Computed values

crystal  space group  case  theory  remark  result  experiment
C14H16N2O8Zn  P-1  (1 2 0) surface plane, top layer HO, then H, from the bulk band edges  HSE06  -  ionization energy 6.61 eV  -
Mg6GeO8  Fm-3m  Mg vacancy  r2SCAN with HSE06 band edges  -  ε(-1/-2) − E_v 2.50 eV; E_c − ε(-1/-2) 3.69 eV  -
4H-SiC  -  Ti on the Si site  HSE06  -  ε(0/-1) − E_v 3.02 eV; E_c − ε(0/-1) 0.12 eV  SiC (4H, P63mc): defect level below the conduction band = 0.17 eV (for Ti, acceptor, deeper of two Ti levels)
BaB12H12  P31c  (11-20) surface, ending in half a plane of H over half a plane of H, half a plane of H, B, BH, B, half a plane of H and B and, on the other side, ending in half a plane of H over half a plane of H, half a plane of H, B, H, B, B, half a plane of H and B  r²SCAN  -  mean specific surface energy 0.17 J/m²; filled surface-state level above E_v 0.34 eV; onset of empty surface states below the bulk CB edge 0.30 eV; mean tensile surface stress averaged over in-plane directions 0.0 N/m  -
ordered HgTe0.8Se0.2  R3m  (11-20) surface plane, top layer Hg5Te4Se, then Hg5Te4Se  r2SCAN+rVV10  -  surface energy 0.25 J/m²  -
ordered BeSe0.5S0.5  I-42d  Be vacancy, at the allowed chemical potentials that minimize its formation energy  r2SCAN with HSE06 band edges  further charges may be stable  defect formation energy at mid-gap 1.30 eV  -
Heusler Co2MnGa  -  (1 1 0) surface plane, top layer Co2MnGa, then Co2MnGa  r²SCAN  -  mean in-plane tensile surface stress 0.4 N/m  -
Ba4In2Te2Se5  P4/mbm  Te vacancy  HSE06  further charges may be stable  ε(+2/0) − E_v 0.70 eV; E_c − ε(+2/0) 1.96 eV; ε(0/-2) − E_v 2.07 eV; E_c − ε(0/-2) 0.59 eV  -
β-SiB3  -  In on the Si site, Wyckoff site 8h, x = 0, y = 0.15, z = 0.0  r2SCAN with HSE06 band edges  -  emission linewidth at 300 K for hole capture by the -1 charge state 0.31 eV  -
Sc2In  P63/mmc  (10-10) surface, ending in ScIn over 2 Sc  r²SCAN  -  mean in-plane tensile surface stress 1.8 N/m  -
Mg3ZnTe4  P-43m  interstitial H  DD-RSH-CAM  -  ε(+1/-1) − E_v 1.71 eV; E_c − ε(+1/-1) 1.76 eV  -
double perovskite Ba2InTaO6  -  W on the Ta site  r2SCAN with HSE06 band edges  further charges may be stable  no. of unpaired e⁻ (charge +1) 0.00; no. of unpaired e⁻ (charge 0) 1; no. of unpaired e⁻ (charge -1) 2  -
Ce2O2Te  I4/mmm  (001) surface, ending in half a plane of Te over Ce  r²SCAN  -  surface energy 0.68 J/m²  -
TiNb3S6  P6_322  (0001) surface plane, top layer a half layer of Ti, then 3 S  r²SCAN  -  work function 3.21 eV  -
polar orthorhombic ZrO2  -  interstitial Mg atom  r2SCAN with HSE06 band edges  further charges may be stable  ε(+2/+1) − E_v 4.56 eV; E_c − ε(+2/+1) 0.93 eV  -
Zn3BeSe4  I-42m  Li on the Be site  r2SCAN with HSE06 band edges  -  ε(0/-1) − E_v 0.19 eV; E_c − ε(0/-1) 2.79 eV  -